Simulation summary

Crystal & Case & Theory & Remark & Result \\
\hline
In-Ga-O in the amorphous phase (In:Ga at. ratio 1:2) & O atom (bonded to 2 In and 2 Ga; 3.32 Å from the defect) at an O vacancy (charge 0; the missing O was bonded to 2 In and 1 Ga; nearest metals Ga at 1.6 Å, In at 1.9 Å, In at 2.4 Å, Ga at 3.0 Å and Ga at 3.4 Å) & DFT-r2SCAN & such values missed their lab check; a learned potential made the glass & ¹⁷O quadrupole coupling constant (C_Q) 2.41 MHz; asymmetry ηQ of the quadrupole coupling tensor 0.76 \\
Ga-Zn-O in the amorphous phase (Ga:Zn at. ratio 1:1) & O atom (bonded to 1 Ga and 2 Zn; 2.52 Å from the defect) at an O vacancy holding two H (charge +2; as one H on metal and a hydroxyl; the missing O was bonded to 2 Ga and 1 Zn; nearest metals Ga at 1.7 Å, Ga at 2.1 Å, Zn at 2.2 Å, Zn at 3.3 Å and Zn at 3.5 Å) & DFT-r2SCAN & such values missed their lab check; a learned potential made the glass & ¹⁷O quadrupole coupling constant (C_Q) 4.62 MHz; asymmetry ηQ of the quadrupole coupling tensor 0.68 \\
amorphous InGaZnO4 of low density (5.53 g/cm³) & O atom (bonded to 2 Ga and 1 Zn; 2.42 Å from the defect) at an O vacancy (charge +2; the missing O was bonded to 2 Ga and 2 Zn; nearest metals Zn at 2.1 Å, Ga at 2.3 Å, Ga at 2.4 Å, Zn at 2.4 Å and Ga at 2.9 Å) & LAK on r2SCAN geometries & such values missed their lab check; a learned potential made the glass & ¹⁷O quadrupole coupling constant (C_Q) 4.62 MHz \\
amorphous indium gallium zinc oxide with an atomic ratio of In:Ga:Zn = 2:2:1 & O atom (bonded to 1 In and 2 Ga at 1.82 to 2.15 Å), pristine, quenched model 5 & DFT-r2SCAN & such values missed their lab check; a learned potential made the glass & ¹⁷O quadrupole coupling constant (C_Q) 5.30 MHz; asymmetry ηQ of the quadrupole coupling tensor 0.39 \\
In-Ga-O in the amorphous phase (In:Ga at. ratio 1:1) & O atom (bonded to 1 In and 2 Ga; 2.55 Å from the defect) at interstitial H (charge -1; as H on metal; nearest metals In at 1.9 Å, In at 2.0 Å, Ga at 2.6 Å, In at 2.9 Å and Ga at 3.4 Å) & HSE06 on r2SCAN geometries & such values missed their lab check; a learned potential made the glass; usually not the lowest form at this charge; includes a lasting rearrangement of the glass & ¹⁷O quadrupole coupling constant (C_Q) 5.80 MHz \\